With r2SCAN+rVV10 on rescaled r2SCAN geometries, we obtain for interstitial I diffusion in iridium monosilicide (space group #62) (resting state: I_Si + kicked-out Si) (remark: not checked against measurements; the lowest interstitial has a host atom off its site, which may take a high barrier to reach; the small cell strains the interstitial, raising its energy; the small cell strains the saddle, raising its energy; a lower path may have been missed; reaching this path from the most stable site may cost more) a migration energy for three-dimensional diffusion excluding zero-point energy of 3.25 eV and a migration energy E_m for three-dimensional diffusion including r2SCAN ZPE of 3.24 eV.

Calculations on an In vacancy paired with Mg on the In site in cubic diindium trioxide (ground-state structure at each charge state q) with DD-r2SCAN (remark: the pair may not be bound; the supercell may bias an open shell's anisotropy; not checked against measurements) yield a biaxial strain coefficient of the defect formation energy ((001) plane, tensile positive), lowest value over all orientations, charge state -3, Fermi energy at the valence-band edge of -70 meV/%, a maximum dE_f/dε over defect orientations for biaxial tensile strain in the (001) plane, q = -3, E_F at the VBM of -35 meV/%, a minimum ∂E_form/∂ε over orientations, uniaxial tension along [110] with lateral relaxation, charge state -3, Fermi level at E_v of -50 meV/% and a max ∂E_form/∂ε for [110] uniaxial stress, tension positive, maximum taken over orientations, charge state q = -3, ε_F = VBM of 11 meV/%.